DFT results

PET-MAD-S 1.6 (machine-learned potential) run on CaF2-type CoSi2, Pd_Si, 1 out of 32 finished: substitution energy = 1.12 eV
DFT-PBEsol run on CoSn4 (P4/nbm), (100) surface, 9.3 Å film finished: work function = 4.27 eV
vdW-DF-C09 run on (110) YTi2Co3 surface (No. 123), film 4.2 angstroms in thickness finished: work function = 3.05 eV
DFT-HSE06 run on HfGe3O8 (No. 12), neutral V_O (site 3 of 3), supercell size: 36 atoms, reference: pure elements (remark: doubtful: it includes the strain energy of another functional's geometry) finished: formation energy = 4.88 eV
optB86b-vdW run on Ti6N2O (No. 162) finished: density of states within about 0.4 eV of the Fermi level = 0.750 states/eV per atom
DFT-HSE06 run on Zr4N (No. 221) finished: density of states within about 0.4 eV of the Fermi level = 0.687 states/eV per atom
DFT-HSE06 run on Ba5Ta4O15 (P-3m1), Hf substituting for Ta (3-fold site), 1 in 4 (remark: doubtful: it includes the strain energy of another functional's geometry) finished: substitution energy = 1.95 eV
DFT-HSE06 run on Cu3Sn (No. 194), Ga_Cu, 1 out of 18 (remark: doubtful) finished: substitution energy = 0.36 eV
vdW-DF2 run on (11-20) BaCa2Br6 surface (No. 162), film 3.7 angstroms in thickness finished: ionization energy = 6.96 eV
DFT-HSE06 run on PdAu2Sn4 (No. 12) finished: density of states within about 0.2 eV of the Fermi level = 0.291 states/eV per atom
DFT-r2SCAN run on (010) SrWGaO5 surface (No. 15), film 9.1 angstroms in thickness finished: calculated smallest direct gap = 2.319 eV
DFT (LDA) run on (100) CaBiO2I surface (No. 107), film 4.0 angstroms in thickness finished: electron affinity = 3.59 eV
DFT-HSE06 run on Be7FeCu8 (No. 139), pair in the close arrangement finished: density of states within about 0.4 eV of the Fermi level = 0.241 states/eV per atom, spin polarisation near the Fermi level = -14.93 %, net spin moment of the cell = 6.139 μB, largest spin moment on one atom = 3.160 μB
DFT-r2SCAN run on Ga2S2Te (No. 109) finished: elastic constant C44 = 24.20 GPa, Poisson's ratio (Hill average) = 0.200, longitudinal speed of sound in a polycrystal = 3.782 km/s, transverse speed of sound in a polycrystal = 2.315 km/s, elastic Debye temperature = 256.9 K
DFT-HSE06 run on Ag4In4Te7Se (P1) finished: calculated band gap = 0.67 eV
DFT-r2SCAN run on ZrTiCu2Si4 (No. 99), neutral V_Si (next to 4 Si, 2 Ti and 2 Zr), supercell size: 32 atoms, reference: pure elements finished: formation energy = 2.08 eV
DFT-HSE06 run on (001) Rb2ZrCl2I4 surface (No. 12), film 6.4 angstroms in thickness finished: calculated smallest direct gap = 2.998 eV
DFT-r2SCAN run on LaYbSeS2 (No. 36) finished: elastic Debye temperature = 285.8 K
DFT-PBEsol run on WPtNi (No. 107) finished: volume = 13.6 Å³ per atom
DFT-PBEsol run on Zr3AlN, (110) film, about 10 Å thick finished: work function = 3.32 eV
DFT-PBEsol run on (11-20) Sc4InSnC2 surface (No. 187), film 5.0 angstroms in thickness finished: calculated band gap = 0.00 eV
DFT-PBEsol run on (100) Ni2AuCu surface (No. 119), film 7.3 angstroms in thickness finished: surface energy = 1.99 J/m²
DD-r²SCANH run on CsBC4N4 (No. 15), Ge_B, 1 out of 4 finished: calculated widest gap near the Fermi level = 5.717 eV, calculated gap between filled and empty levels = 3.601 eV, net spin moment of the cell = 1 μB, largest spin moment on one atom = 0.210 μB
DFT-HSE06 run on ordered NbAs0.25P0.75 (No. 7), neutral P_As, 32-atom supercell (remark: doubtful) finished: calculated gap between filled and empty levels = 0.321 eV
r²SCAN+rVV10 run on Hf4C2SiGe (No. 187) finished: density of states within about 0.4 eV of the Fermi level = 0.344 states/eV per atom
r²SCAN+D3(BJ)-ATM+SOC run on Mo3S2Se3Te (No. 8), freestanding sheet, layer count 2 (remark: doubtful) finished: hole mass (harmonic mean over directions) = 1.918 m_e
Stillinger-Weber (force field) run on Zn4SeS2Te (No. 82) finished: bulk modulus = 82 GPa
DFT-PBEsol run on Ga5AlN3Sb3 (Cm), (010) surface, 5.6 Å film finished: calculated smallest direct gap = 0.850 eV
DFT-PBEsol run on BaB2GeO6 (No. 148) finished: formation energy = -2.44 eV per atom
DFT-PBEsol run on TiCoSi (P21/m), (010) surface, 7.3 Å film finished: mean distance to the nearest neighbour = 2.303 Å, distance between the film's outermost nuclei = 5.981 Å, shortest distance between two atoms = 2.201 Å
DFT-PBEsol run on YPd4Au3 (No. 51), Pt_Au (site 2 of 3), 1 out of 12 finished: density of states within about 0.4 eV of the Fermi level = 0.403 states/eV per atom
DFT-r2SCAN run on (001) Au3Ag2Sn2 surface (No. 12), film 12.7 angstroms in thickness finished: calculated band gap = 0.00 eV